Computed values

Compound  Symmetry  System  Functional  Result
ordered Hg0.5Mg0.5Se  P63mc  -  PET-OMat-S (machine-learned potential)  formation energy -0.7 eV/atom
SiBr3  C2/m  sheared by +1.12% between the [100] and [010] axes  r2SCAN+D3(BJ)  mean distance to the nearest neighbour 2.202 Å; shortest distance from Si to its first shell of neighbours 2.202 Å; longest distance from Si to its first shell of neighbours 2.326 Å